CsTaV2O8 [P21/m] by DFT-r2SCAN → V–O nearest-neighbor distance 1.60 Å, Ta–O nearest-neighbor distance 1.92 Å, Cs–O nearest-neighbor distance 3.04 Å
Th2YK3S6 [C2/m] by r²SCAN+rVV10 → Y–S nearest-neighbor distance 2.80 Å, Th–S nearest-neighbor distance 2.84 Å, K–S nearest-neighbor distance 3.14 Å
CdKPS4 [P21/m] by r²SCAN+rVV10 → P–S nearest-neighbor distance 2.03 Å, Cd–S nearest-neighbor distance 2.62 Å, K–S nearest-neighbor distance 3.12 Å
Ti4Ir2Cu3 [P-3m1] by DFT-r2SCAN → shortest Cu–Cu bond length 2.53 Å, Ti–Ir nearest-neighbor distance 2.58 Å, Ti–Cu nearest-neighbor distance 2.64 Å, shortest Ti–Ti bond length 2.66 Å
Ir2Zr2La [I4/mmm] by DFT-r2SCAN → shortest Ir–Ir bond length 2.62 Å, Zr–Ir nearest-neighbor distance 2.69 Å, La–Ir nearest-neighbor distance 3.48 Å
AlCr3 [Immm] by DFT-r2SCAN → shortest Cr–Cr bond length 2.52 Å, Cr–Al nearest-neighbor distance 2.59 Å
Au2NaRbSe2 [Amm2] by r²SCAN+rVV10 → Au–Se nearest-neighbor distance 2.43 Å, Na–Au nearest-neighbor distance 3.03 Å, Rb–Se nearest-neighbor distance 3.30 Å
MnH2P3O10·2H2O [P2/c] by r²SCAN+U+rVV10 → H–O nearest-neighbor distance 0.97 Å, P–O nearest-neighbor distance 1.49 Å, Mn–O nearest-neighbor distance 1.91 Å